Calculated properties

- Mn$_{4}$TaHf$_{3}$(110) surface in P4/mmm, 4.4 Å thick: r2SCAN theoretical electronic band gap 0.00 eV
- Sc2VAsO8 in I-4m2: r2SCAN theoretical electronic band gap 3.53 eV
- Pb$_{3}$MgS$_{2}$Se$_{2}$(11$\bar{2}$0) surface in R3m, 4.1 Å thick: r2SCAN theoretical electronic band gap 2.59 eV
- Zr4SiC2P in P-6m2: r2SCAN+SOC theoretical electronic band gap 0.00 eV
- Pt2AgB in P21/m, (110) surface, 12.5 Å film: HSE06 theoretical electronic band gap 0.00 eV
- SrZnBiSb in I4/mmm, (100) surface, 11.2 Å film: SG4 theoretical electronic band gap 0.00 eV
- NaRbO(100) surface in P4/nmm, 10.1 Å thick: HSE06 theoretical electronic band gap 1.89 eV
- AuCsF$_{6}$(11$\bar{2}$0) surface in R$\bar{3}$m, 4.0 Å thick: PBEsol+D3 theoretical electronic band gap 1.80 eV
- Ni$_{2}$AgCuBa$_{2}$F$_{12}$ in C2: PBEsol theoretical electronic band gap 0.00 eV
- ordered Ba$_{0.8}$Ca$_{0.2}$Te(11$\bar{2}$0) surface in R$\bar{3}$m, 7.2 Å thick: HSE06 theoretical electronic band gap 1.67 eV
- TlHCl$_{2}$ in P2$_{1}$/m, 2D sheet, 2 ML: SCAN+rVV10 theoretical electronic band gap 3.58 eV
- PtTmP in P$\bar{6}$m2: HSE06 theoretical electronic band gap 0.00 eV
- TiCl$_{2}$ in R3m, 2D sheet, 4 ML: HSE06+D3(BJ) theoretical electronic band gap 1.29 eV
- CuAg$_{6}$(11$\bar{2}$0) surface in R$\bar{3}$m, 4.3 Å thick: HSE06 theoretical electronic band gap 0.00 eV
- Mo$_{3}$V$_{8}$(110) surface in C2/m, 7.9 Å thick: rMS-RPBEl theoretical electronic band gap 0.00 eV
- HgCdSn$_{2}$Se$_{4}$ in Pm: rev-vdW-DF2 theoretical electronic band gap 0.39 eV
- Pb$_{3}$MgS$_{4}$ in R$\bar{3}$m: HSE06 theoretical electronic band gap 0.84 eV
- W$_{4}$NbS$_{8}$Se$_{2}$ in Cm: HSE06 theoretical electronic band gap 0.00 eV
- Cr$_{5}$MgTeSe$_{7}$ in R3m: OFR2 theoretical electronic band gap 0.00 eV
- HfLa$_{2}$MgO$_{6}$(11$\bar{2}$0) surface in R$\bar{3}$, 11.4 Å thick: HISS theoretical electronic band gap 5.81 eV
- Ag$_{3}$Te$_{2}$(101) surface in P$\bar{4}$2$_{1}$m, 8.3 Å thick: AM05 theoretical electronic band gap 0.00 eV
- alpha′-Ag3In in Pm-3m, (111) surface, 7.2 Å film: BEEF-vdW theoretical electronic band gap 0.00 eV
- ZnHgCdMgS$_{4}$ in I$\bar{4}$: HSEsol theoretical electronic band gap 2.31 eV
- CrSnInF$_{6}$ in P3: LDA+U theoretical electronic band gap 2.75 eV